GeSiCSn [R3m], In substituting for Si, 1 in 7; PBEsol; density of states within about 0.4 eV of the Fermi level 0.127 states/eV per atom
NiCuO4 [Imma]; PBEsol (remark: doubtful); density of states within about 0.4 eV of the Fermi level 0.493 states/eV per atom; spin polarisation near the Fermi level 28.66 %
Sr3CdIrO6 [R-3c, rhombohedral], Fe replacing Ir, substituted fraction x = 1/4; r2SCAN (remark: doubtful); density of states within about 0.4 eV of the Fermi level 0.245 states/eV per atom; spin polarisation near the Fermi level -75.52 %
SnHfGe2 [R3m, rhombohedral], As replacing Ge (next to 3 Hf and 1 Sn), 25% As doping; PBE; density of states within about 0.4 eV of the Fermi level 0.407 states/eV per atom
C15 ZrV2 [Fd-3m]; PBE; density of states within about 0.4 eV of the Fermi level 1.834 states/eV per atom
NbMoSe4 [P-6m2, hexagonal]; LDA (VWN) (remark: doubtful); density of states within about 0.4 eV of the Fermi level 0.398 states/eV per atom
LiGa [Fd-3m], neutral Li vacancy, 32-atom cell; LDA; density of states within about 0.4 eV of the Fermi level 0.096 states/eV per atom
Nb2Cr2CN [P4mm, tetragonal], W replacing Nb (next to 4 C and 1 N), substituted fraction x = 1/8; r2SCAN; density of states within about 0.4 eV of the Fermi level 0.412 states/eV per atom
C54 TiSi2 [Fddd], Hf substituting for Ti, 1 in 12; optB88-vdW; density of states within about 0.4 eV of the Fermi level 0.353 states/eV per atom
AlB2-type yttrium diboride [P6/mmm, hexagonal], C replacing B, 6.25% C doping; r2SCAN; density of states within about 0.4 eV of the Fermi level 0.274 states/eV per atom
zirconium carbosulfide MAX phase, P replacing C, substituted fraction x = 1/8; r2SCAN; density of states within about 0.4 eV of the Fermi level 0.276 states/eV per atom
Pt4GeSi3 [Pm], neutral H interstitial, 32-atom cell; r2SCAN; density of states within about 0.4 eV of the Fermi level 0.247 states/eV per atom
MnFeCo2B2 [Fmm2, orthorhombic]; PBEsol; density of states within about 0.4 eV of the Fermi level 0.815 states/eV per atom; spin polarisation near the Fermi level -13.40 %; largest spin moment on one atom 1.444 μB; energy of mixing from FeCoB and MnCoB in the Fmmm structure -6.192 meV/atom
Ca2Si3C [R32, rhombohedral]; PBE; density of states within about 0.4 eV of the Fermi level 0.297 states/eV per atom
HfZr3Ti2N6 [P-3m1, trigonal]; LAK; density of states within about 0.4 eV of the Fermi level 0.333 states/eV per atom
Laves phase CsBi2, neutral vacant Bi site, 24-atom supercell; r2SCAN+D3(BJ) (remark: doubtful); density of states within about 0.4 eV of the Fermi level 0.350 states/eV per atom